| formula | symmetry | functional | slope of ln(magnetic moment) vs. ln(volume) | bulk modulus under hydrostatic loading [GPa] |
|---|---|---|---|---|
| Ge₄La₂NiRh₃ | P4̄m2, No. 115 | DFT-r2SCAN | 2.25 | 133 |
| Al₂La₂Zn | C2/m, No. 12 | DFT-r2SCAN | 2.16 | 52.6 |
| Fe₅O₁₄Sr₅ | Pmmm, No. 47 | r2SCAN+U | 0.18 | 151 |
| Cr₃O₂₄P₆Ti₄ | P1̄, No. 2 | r2SCAN+U | 0.13 | 119 |
| Nb2Mn3Ir | P63/mmc | DFT-r2SCAN | 1.44 | 163 |
| InNi₅ | Cmmm, No. 65 | DFT-r2SCAN | 1.60 | 181 |
| MnZr₃ | Cmcm, No. 63 | DFT-r2SCAN | 1.12 | 88.0 |
| Cu₃Ni₄ | I4/mmm, No. 139 | DFT-r2SCAN | 1.15 | 191 |
| Ag₄Cu₃F₁₀ | I4/mmm, No. 139 | DFT-r2SCAN | 0.02 | 90.9 |
| CrTe₄V₂ | Cm, No. 8 | DFT-r2SCAN | 0.33 | 55.7 |
| CuIn₄MgS₈ | R3m, No. 160 | DFT-r2SCAN | 0.05 | 75.0 |
| Ba₂O₆RuTi | Fm3̄m, No. 225 | DFT-r2SCAN | 0.27 | 183 |
| CuInMn₄Se₈ | F4̄3m, No. 216 | DFT-r2SCAN | 0.51 | 67.1 |
| CrMn₈Nb₃ | Cm, No. 8 | DFT-r2SCAN | 1.62 | 90.2 |
| In₂MnO₆Ti | R3, No. 146 | r2SCAN+U | 0.00 | 164 |
| C₄CaCo₃O₁₂ | P1, No. 1 | r2SCAN+U | 0.04 | 113 |